Calculated properties

crystal; space group; case; method; remark; result; measured
AlB4Ga3N8; P3m1, #156; silicon dopant on a boron site (Si(B)) (site 2 of 4), doped with 8.33% silicon; DFT-PBEsol; doubtful: the moment doesn't fit the electron count, so bands are partly filled on this k-mesh; "calculated widest DOS gap near the Fermi level E_F 2.736 eV; calculated gap between the highest occupied and lowest unoccupied levels 0.000 eV"; -
(11-20)-oriented CaGeO3 surface; R-3, #148; film thickness 5.2 Å; rigid-ion Morse (force field); -; specific surface energy 1.31 J/m^2; -
(100)-oriented CeI4Sr surface; C2/c, #15; film thickness 4.2 Å; DFT-r2SCAN; -; ionisation energy 3.82 eV; -
Ge4Ni2Pd; R-3m, #166; iron dopant on a nickel site (Fe(Ni)), on 1 of 8 sublattice sites; rev-vdW-DF2; -; density of electronic states g(E) within roughly 0.4 eV on either side of the Fermi level 0.397 states/eV per atom; -
Pd9AgBi2; P4/mmm; -; DFT-HSE06; -; density of electronic states g(E) within roughly 0.4 eV on either side of the Fermi level 0.384 states/eV per atom; -
chalcopyrite As2CdSi; -; -; TASK; -; "calculated widest DOS gap near the Fermi level E_F 1.737 eV; calculated gap between the highest occupied and lowest unoccupied levels 1.737 eV"; band gap = 1.55 eV (chalcopyrite)
Ge2O7Sb2; C2/m, #12; -; DFT-HSE06; -; "crystallographic density D_x 5.488 g cm⁻³; ⟨d_NN⟩ 1.823 Å; a 7.214 Å; b-axis length 8.712 Å; unit-cell edge length c 4.870 Å; β (conventional cell) 98.07 °"; -
(010)-oriented ClH2O2Yb surface; P21/m, #11; film thickness 5.3 Å; DFT-r2SCAN; -; specific surface energy 0.62 J/m^2; -
V3W3Mo; P-1; (010) surface, 12.6 Å film; r²SCAN+SOC; doubtful: it includes the strain energy of another functional's geometry; specific surface energy 3.58 J/m^2; -
PdSiZr; Pnma, #62; germanium dopant on a silicon site (Ge(Si)), on 1 of 8 sublattice sites; DFT-HSE06; -; calculated gap between the highest occupied and lowest unoccupied levels 0.000 eV; -
GaPd9Zr2; P4/mmm, #123; tantalum dopant on a zirconium site (Ta(Zr)), on 1 of 4 sublattice sites; PBEsol+DMFT; -; "largest long-lived d-shell local moment in the paramagnetic state 0.017 μ_B; largest instantaneous d-electron local moment 0.745 μ_B"; -
AmClO; P4/nmm, #129; -; DFT-r2SCAN; -; largest atomic spin magnetic moment 5.439 μ_B; -